[r2SCAN+rVV10] P-4m2 HgCdTe2(100) [zincblende (110)] on I-42d CuInS2(110): work of separation = 0.419 J/m², shortest distance across = 2.60 Å, interface dipole = -0.601 eV
[r2SCAN] AuNpN (space group P4/nmm): density = 13.66 g/cm³, energy above competing phases = -28 meV/atom, cohesive energy = 5.33 eV/atom, states at Fermi level = 0.43 per eV per atom